Calculated properties

r2SCAN+rVV10//rev-vdW-DF2 run on SiH₄* → SiH₃* + H* on Mo(110) precovered with 3.6 Br/nm², slab area 1.12 × 10⁻¹⁴ cm² per cell (remark: not checked against measurements; an adsorbed state may be short-lived; it may split as it lands) finished: reaction energy for separately adsorbed reactants and products = -0.57 eV
RPBE//rev-vdW-DF2 run on CCHCCHCC(ads) → CCHCC(ads) + CHC(ads) on Ru(101̄5) (remark: not checked against measurements) finished: reaction energy for separately adsorbed reactants and products = -0.57 eV